Calculated properties

- orthorhombic LaBi$_2$Sb$_2$ (space group Cmcm), (001) surface plane, film thickness 7.1 Å: DFT-HSE06 work function 3.95 eV
- Ba$_3$Au, (11$\bar{2}$0) thin film, ~14 Å thick: BEEF-vdW work function 2.63 eV
- rhombohedral BaIrGa$_2$ (space group R$\bar{3}$m), (11$\bar{2}$0) surface plane, film thickness 8.6 Å: HSE12 work function 3.22 eV
- tetragonal W$_2$IrPt (space group P4/mmm), (110) surface plane, film thickness 3.9 Å: DFT-r2SCAN work function 4.64 eV